Within r2SCAN+rVV10, Mo3ZrS6Te2 (space group P3m1, no. 156) is found to have a unit cell dimension a of 3.363 Å and a c of 25.46 Å.

Sn2Pb5S7 (space group P-1, no. 2) was studied in DFT (PBEsol), where its unit cell dimension a equals 5.858 Å, its b-axis length equals 7.175 Å and its c equals 9.268 Å.

Within DFT (PBEsol), the Sc_Gd defect (site 1 of 3) in B-gadolinium oxide (sublattice concentration 1/12) is found to have a unit cell dimension a of 13.90 Å, a b-axis length of 3.527 Å, a c of 8.645 Å and a relative change in volume per atom of -1.758 %.

Within DFT (r2SCAN), Cu2Ac2O5 (space group C2/m, no. 12) is found to have a unit cell dimension a of 13.33 Å, a b-axis length of 4.149 Å, a c of 5.200 Å, a density of 7.983 g/cm3, an average distance from each atom to its closest neighbor of 2.044 Å and a lattice angle β of the conventional cell of 107.0 degrees.

The Sb_Te defect in CdMgSTe (space group Pmm2, no. 25) (sublattice concentration 1/8) was studied in DFT (r2SCAN), where its unit cell dimension a equals 4.266 Å, its b-axis length equals 4.390 Å, its c equals 6.161 Å, its average bond length at the dopant site (4 nearest neighbors) equals 2.776 Å and its relative change in volume per atom equals 0.012 %.

A film with its surfaces parallel to the (100) planes of Al2Ga2Mn3 (with a thickness of about 8 Å, orientation given in the ordered crystal's own axes) was studied in DFT (PBEsol), where its unit cell dimension a equals 3.658 Å, its b-axis length equals 6.200 Å, its average distance from each atom to its closest neighbor equals 2.515 Å and its thickness t measured between outermost atomic centres equals 6.974 Å.

Within DFT (r2SCAN), the Ti_Sc defect in Pt2Hf2Sc (space group P4/mbm, no. 127) (sublattice concentration 1/6) is found to have a unit cell dimension a of 7.547 Å, a c of 3.400 Å, an average bond length at the dopant site (14 nearest neighbors) of 3.131 Å and a relative change in volume per atom of -0.651 %.

Within DFT (r2SCAN), the Mg_Ca defect in YCaS2 (space group R-3m, no. 166) (sublattice concentration 1/7) is found to have a unit cell dimension a of 3.911 Å, a c of 19.52 Å, an average bond length at the dopant site (6 nearest neighbors) of 2.689 Å and a relative change in volume per atom of -1.502 %.

VZnScO4 (space group Imma, no. 74) was studied in DFT (r2SCAN), where its unit cell dimension a equals 5.875 Å, its b-axis length equals 6.152 Å and its c equals 8.624 Å.

Mg substituting for Zn in wurtzite ZnTe (space group P63mc) (1 in 18) was studied in hybrid DFT (HSE06), where its unit cell dimension a equals 4.351 Å, its c equals 7.149 Å, its average bond length at the dopant site (4 nearest neighbors) equals 2.764 Å and its relative change in volume per atom equals 0.881 %.

The Se_O defect (next to 1 Cu) in CuBa2O3 (space group Immm, no. 71) (sublattice concentration 1/15) was studied in DFT (r2SCAN), where its unit cell dimension a equals 3.821 Å, its b-axis length equals 4.357 Å, its c equals 13.11 Å, its average nearest-neighbor distance at the doped site equals 2.236 Å and its relative change in volume per atom equals 6.862 %.

AlMo2Ti2C3 (space group P3m1, no. 156) was studied in DFT (r2SCAN), where its unit cell dimension a equals 3.038 Å and its c equals 23.67 Å.

Sc2PtPd (space group P4/mmm) was studied in DFT (r2SCAN), where its unit cell dimension a equals 4.628 Å and its c equals 3.317 Å.

Within HSE06+D3, TiZrHf2S8 (space group Pm, no. 6) is found to have a unit cell dimension a of 8.586 Å, a b-axis length of 3.576 Å, a c of 8.619 Å, a density of 4.725 g/cm3, an average distance from each atom to its closest neighbor of 2.485 Å and a lattice angle β of the conventional cell of 91.98 degrees.

Within DFT (r2SCAN), the Hg_Cu defect in stannite-type CdCu2GeTe4 (sublattice concentration 1/8) is found to have a unit cell dimension a of 6.241 Å, a c of 12.13 Å, an average bond length at the dopant site (4 nearest neighbors) of 2.821 Å and a relative change in volume per atom of 3.015 %.

Within DFT (r2SCAN), TiTaMo6 (space group P4/mmm) is found to have a unit cell dimension a of 4.481 Å, a c of 6.335 Å, a density of 10.50 g/cm3, an average distance from each atom to its closest neighbor of 2.741 Å and a mean interatomic distance between tantalum and its 8 nearest neighbouring atoms of 2.748 Å.